Computed values

formula & case & method & remark & result \\
\hline
isolated system of one neutral sulfur atom and one neutral iodine atom & lowest electronic state found, relative to the separate atoms & scalar-relativistic r2SCAN & not checked against measurements & interaction energy at a separation of 2 Å -1.346 eV; interaction energy at a separation of 2.2 Å -2.462 eV \\
an isolated pair of neutral Cr and Rh atoms & lowest electronic state found, relative to the separate atoms & scalar-relativistic Hartree-Fock & not checked against measurements & interaction energy at a separation of 0.25 Å 11003.6 eV; interaction energy at a separation of 0.3 Å 7157.0 eV; interaction energy at a separation of 0.35 Å 4796.2 eV; interaction energy at a separation of 0.4 Å 3348.8 eV; interaction energy at a separation of 0.45 Å 2401.8 eV; interaction energy at a separation of 0.5 Å 1766.3 eV \\
isolated system of one neutral argon atom and one neutral manganese atom & lowest electronic state found, relative to the separate atoms & scalar-relativistic Hartree-Fock & not checked against measurements & interaction energy at a separation of 0.2 Å 8622.9 eV; interaction energy at a separation of 0.25 Å 5427.5 eV; interaction energy at a separation of 0.3 Å 3558.3 eV; interaction energy at a separation of 0.35 Å 2414.3 eV; interaction energy at a separation of 0.4 Å 1681.7 eV; interaction energy at a separation of 0.45 Å 1209.3 eV \\
isolated system of one neutral copper atom and one neutral mercury atom & lowest electronic state found, relative to the separate atoms & scalar-relativistic CCSD(T) & not checked against measurements & interaction energy at a separation of 1.4 Å 31.84 eV; interaction energy at a separation of 1.5 Å 20.22 eV; interaction energy at a separation of 1.6 Å 12.71 eV; interaction energy at a separation of 1.8 Å 4.723 eV; interaction energy at a separation of 2 Å 1.449 eV; interaction energy at a separation of 2.2 Å 0.190 eV \\
an isolated pair of neutral Ne and Zr atoms & lowest electronic state found, relative to the separate atoms & scalar-relativistic MP2 & not checked against measurements & interaction energy at a separation of 0.7 Å 270.9 eV; interaction energy at a separation of 0.8 Å 162.2 eV; interaction energy at a separation of 1.1 Å 44.67 eV; interaction energy at a separation of 1.2 Å 29.77 eV; interaction energy at a separation of 1.3 Å 19.75 eV; interaction energy at a separation of 1.4 Å 13.08 eV \\
isolated system of one neutral aluminum atom and one neutral rhenium atom & lowest electronic state found, relative to the separate atoms & scalar-relativistic LDA & not checked against measurements & interaction energy at a separation of 0.6 Å 762.2 eV; interaction energy at a separation of 0.7 Å 447.2 eV; interaction energy at a separation of 0.8 Å 276.6 eV \\
an isolated pair of neutral Ag and Sb atoms & lowest electronic state found, relative to the separate atoms & scalar-relativistic ωB97M-V & not checked against measurements & interaction energy at a separation of 2.4 Å -1.431 eV \\
isolated system of one neutral sodium atom and one neutral bismuth atom & lowest electronic state found, relative to the separate atoms & scalar-relativistic Hartree-Fock & not checked against measurements & interaction energy at a separation of 0.25 Å 8722.8 eV; interaction energy at a separation of 0.3 Å 5621.8 eV; interaction energy at a separation of 0.35 Å 3806.3 eV; interaction energy at a separation of 0.4 Å 2673.2 eV; interaction energy at a separation of 0.45 Å 1921.0 eV; interaction energy at a separation of 0.5 Å 1403.6 eV \\